Calculated properties

At the r2SCAN-D4//PBE0-D3(BJ) level, the gas-phase reaction RuCl4 → RuCl3 + Cl (remark: not checked against measurements; a ground state's spin is unsure) shows a reaction enthalpy ΔrH at T = 298 K of 254.3 kJ/mol.

According to r2SCAN-D4//PBE0-D3(BJ), the gas-phase reaction Rh(cod)Cp → Rh(cyclo[CH2CH2CHCHCH2CHCHCH]) + CpH (cod: 1,5-cyclooctadiene) (remark: not checked against measurements; a ground state's spin is unsure) has a reaction enthalpy ΔrH at T = 298 K of 380.2 kJ/mol.

According to ωB97M(2)//PBE0-D3(BJ), the gas-phase reaction AlHMe2 → AlMe + CH4 (remark: not checked against measurements) has a reaction enthalpy ΔHr at T = 298 K of 99.7 kJ/mol.

According to PW6B95-D3(BJ)//ωB97X-D3(BJ), the gas-phase conversion of Ga(C₂H₅)₃ to Ga(C₂H₅)₂(SiH₃) via silylation by Si₂H₆ with release of SiH₃CH₂CH₃ (remark: not checked against measurements) has an enthalpy change of the reaction at 298 K of -28.6 kJ/mol.

At the ωB97M(2)//PBE0-D3(BJ) level, the gas-phase reaction Al(dmap)(CH3)2 → Al(CH3NCH2CH(CH3)O)(CH3)2 + CH3 (dmap: 1-dimethylamino-2-propoxide) (remark: not checked against measurements) shows a reaction enthalpy ΔrH at T = 298 K of 337.4 kJ/mol.

At the r2SCAN-D4//PBE0-D3(BJ) level, the gas-phase reaction TiCp(NMe2)3 → TiCpH(NMe2)2 + MeN=CH2 (remark: not checked against measurements) shows a reaction enthalpy ΔHr at T = 298 K of 178.5 kJ/mol.

At the PBE0-D3(BJ) level, the gas-phase reaction GeI4 + H2O → GeI3(OH) + HI (remark: not checked against measurements) shows a reaction enthalpy ΔHr at T = 298 K of 55.5 kJ/mol and an entropy of reaction, ΔS_rxn (T = 298 K, P = 1 bar) of 27 J/(mol K).

According to PW6B95-D3(BJ)//ωB97X-D3(BJ), the vapor-phase ligand metathesis of MoF₆ with AlCl₃ giving MoClF₅ and AlCl₂F (remark: not checked against measurements) has an enthalpy change of the reaction at 298 K of 0.0 kJ/mol.